Simulation summary

| Formula | Method | Remark | Common logarithm of the rate constant of the back reaction in s⁻¹ per site, at 300 °C and unit coverages |
|---|---|---|---|
| the reaction MoF6* + Al* → MoF5* + AlF* on Mo(321) | harmonic transition-state theory on RPBE//rev-vdW-DF2 | only an estimate, as no saddle converged; a reactant or product has no intact minimum | -8.7 |